Simulation summary

PtN2 (space group Pa-3), -1% biaxial strain in the (111) plane; DFT-LDA; harmonic average of the effective mass of holes over crystal directions: 0.279 mₑ; strain energy: 3.422 meV per atom; mean in-plane stress σ∥ (positive = tensile): -5.825 GPa
C9H11ClN2O (space group P-1); r2SCAN+D3(BJ) (remark: doubtful); harmonic average of the effective mass of holes over crystal directions: 1.830 mₑ
Hf2Ti2SnS10 (space group C2/m), (100) plane strained biaxially by +2.4%; r2SCAN+D3(BJ); harmonic average of the effective mass of holes over crystal directions: 0.746 mₑ; strain energy: 6.876 meV per atom; mean in-plane stress σ∥ (positive = tensile): 2.182 GPa
BeZnSi2As4 (space group I-42m); GGA-PBEsol; harmonic average of the effective mass of holes over crystal directions: 0.179 mₑ; median energy of optical excitations: 3.938 eV
PbB2SnO6 (space group R-3); LAK; harmonic average of the effective mass of holes over crystal directions: 1.936 mₑ
SrPtH4 (space group Immm); GGA-PBEsol; harmonic average of the effective mass of holes over crystal directions: 0.422 mₑ; Hill shear modulus: 20.06 GPa; modulus of elasticity (Hill average): 52.18 GPa; VRH Poisson's ratio: 0.301; isotropic aggregate VP: 3.235 km/s
BaMgAg2V2O8 (space group P-3); TASK; harmonic average of the effective mass of holes over crystal directions: 2.258 mₑ
C4H5NO4S (space group P-1), (100) plane strained biaxially by +1%; rVV10; harmonic average of the effective mass of holes over crystal directions: 4.307 mₑ; strain energy: 0.060 meV per atom; mean in-plane stress σ∥ (positive = tensile): 0.107 GPa
C3H3ClN2O3 (space group P2_1/m); DFT-LDA (remark: doubtful); harmonic average of the effective mass of holes over crystal directions: 3.505 mₑ
ordered Ga0.2Al0.8As0.2Sb0.8 (space group Imm2), under 2 GPa pressure; GGA-PBEsol; harmonic average of the effective mass of holes over crystal directions: 0.166 mₑ
WCl6 (space group R-3), at 1.5 GPa; rev-vdW-DF2; harmonic average of the effective mass of holes over crystal directions: 0.823 mₑ
Ca3Ga3Si2SbO14 (space group P321), (0001) plane strained biaxially by +3%; r²SCAN (remark: doubtful); harmonic average of the effective mass of holes over crystal directions: 3.331 mₑ
SnTeS4 (space group P2/m), strained +1.5% in shear between [100] and [010]; rev-vdW-DF2 (remark: doubtful); harmonic average of the effective mass of holes over crystal directions: 0.517 mₑ
BaCdAsF (space group P4/nmm), uniaxial strain ε = -1.5% along [001]; r²SCAN; harmonic average of the effective mass of holes over crystal directions: 0.425 mₑ
PtSnSe3 (space group C2/m), +1.8% shear strain between [100] and [010]; rev-vdW-DF2; harmonic average of the effective mass of holes over crystal directions: 1.292 mₑ; strain energy: 0.185 meV per atom; shear stress σs: 0.124 GPa
cubic perovskite potassium tantalate, (110) plane strained biaxially by +1%; HSE (remark: doubtful); harmonic average of the effective mass of holes over crystal directions: 1.451 mₑ
RbLiTeBr4Cl2 (space group C2); HSE (remark: doubtful); harmonic average of the effective mass of holes over crystal directions: 4.032 mₑ
ordered In0.4Ga0.6P (space group Cm), uniaxial strain ε = +1.2% along [010]; r²SCAN; harmonic average of the effective mass of holes over crystal directions: 0.209 mₑ; strain energy: 1.150 meV per atom; uniaxial stress σ (positive in tension): 1.421 GPa
ordered RbSr0.5Ca0.5As0.5P0.5 (space group Pm), uniaxial ε_[100] = +3%, ε⊥ = 0; TM; harmonic average of the effective mass of holes over crystal directions: 1.187 mₑ
ordered Sn0.5Ge0.5S0.5Te0.5 (space group Pm); TPSS; harmonic average of the effective mass of holes over crystal directions: 0.276 mₑ
Ba3In2P4 (space group C2/c); GGA-PBEsol; harmonic average of the effective mass of holes over crystal directions: 0.374 mₑ
LuGaO3 (space group Imma); DFT-LDA (remark: doubtful); harmonic average of the effective mass of holes over crystal directions: 1.327 mₑ
COS (carbonyl sulfide) (space group R3m); rVV10; harmonic average of the effective mass of holes over crystal directions: 3.418 mₑ; Hill shear modulus: 4.39 GPa; modulus of elasticity (Hill average): 11.29 GPa; elastic stiffness c11: 12.96 GPa; elastic stiffness c12: 6.34 GPa
C2H6Se6 (space group P2_1/c); r2SCAN+D3(BJ); harmonic average of the effective mass of holes over crystal directions: 1.983 mₑ
CsAgSe (space group Cmcm); HLE17; harmonic average of the effective mass of holes over crystal directions: 1.743 mₑ
ordered Cd0.25Hg0.5Zn0.25Te (space group R3m); r²SCAN (remark: doubtful: the gap is so narrow that the bands may be inverted); harmonic average of the effective mass of holes over crystal directions: 0.061 mₑ
YVO4 (yttrium orthovanadate) (space group I4_1/amd), under biaxial strain of +2% in the (100) plane, other dimensions fixed; GGA-PBEsol; harmonic average of the effective mass of holes over crystal directions: 4.311 mₑ; mean in-plane stress σ∥ (positive = tensile): 6.511 GPa
La2YCu3O6 (space group C2/m); GGA-PBEsol (remark: doubtful); harmonic average of the effective mass of holes over crystal directions: 1.934 mₑ
CuC2N3 (copper(I) dicyanamide) (space group Cmcm), strained +3.6% in shear between [001] and [100]; mTASK (remark: doubtful); harmonic average of the effective mass of holes over crystal directions: 1.331 mₑ
Na3ScCl6 (space group R3); GGA-PBEsol (remark: doubtful); harmonic average of the effective mass of holes over crystal directions: 1.551 mₑ
Ba3ZrSn2O9 (space group P4/mmm), under 3 GPa pressure; optB88-vdW; harmonic average of the effective mass of holes over crystal directions: 1.272 mₑ
MgCdH4F8 (space group F222); GGA-PBEsol (remark: doubtful); harmonic average of the effective mass of holes over crystal directions: 1.952 mₑ